First-principles data

compound  symmetry  method  result
Tl3ScPu2Se6  C2/m, No. 12  r²SCAN+rVV10  me* 49.00 m0
C7H7ClCuNO  P21/c  r²SCAN+rVV10  per-atom electron population of the occupied C(2p) states 2.5; VBM-referenced center of mass of the occupied C 2p partial DOS -6.40 eV; per-atom electron population of the occupied O(2p) states 4.6; VBM-referenced center of mass of the occupied O 2p partial DOS -5.08 eV; per-atom electron population of the occupied Cl(3p) states 5.6; VBM-referenced center of mass of the occupied Cl 3p partial DOS -4.31 eV
Ba3As4O  P2_1/c, No. 14  r²SCAN+rVV10  shortest As–As bond length 2.43 Å; nearest-neighbour Ba–O distance 2.44 Å
KTlV2O6  C2/c, No. 15  DFT-r2SCAN  nearest-neighbour V–O distance 1.63 Å; nearest-neighbour Tl–O distance 2.69 Å; nearest-neighbour K–O distance 2.78 Å
La6MgAg5  Immm, No. 71  DFT-r2SCAN  free-carrier plasma energy without interband screening 3.61 eV; lowest of the three principal unscreened plasma energies 3.29 eV; lowest plasmon energy 10.78 eV; plasmonic FOM (−Re ε/Im ε) at 633 nm 0.32; solar absorptance of an opaque sample 40 %; light transmittance τv of a 10 nm layer 32 %
K2MgBr3F  Immm  r²SCAN+rVV10  mh* along a 0.53 m0; hole effective mass along b 4.9 m0; c-axis hole effective mass 9.2 m0
NaAlSe2  I4/mcm, No. 140  DFT-HSE06  calculated lowest direct bandgap 3.51 eV; bandgap calculated with spin–orbit coupling (SOC) 3.20 eV
C18H5F5  P-1, No. 2  r²SCAN+rVV10 shifted to the HSE06 gap  principal refractive index at 589 nm (27° from a) 1.54; n (λ = 589 nm, E at 37° to c) 1.81; n (λ = 589 nm, E at 37° to b) 3.69